Calculated properties

[r2SCAN+rVV10] Na3TcBr8 in C222: NN Tc–Br separation = 2.51 Å, NN Na–Br separation = 2.81 Å
[r²SCAN] ScPdSn in P-62c: lightness in the CIE L*a*b* color space = 77, a* = -1, color parameter b* = 1, C* value in CIELAB color space = 2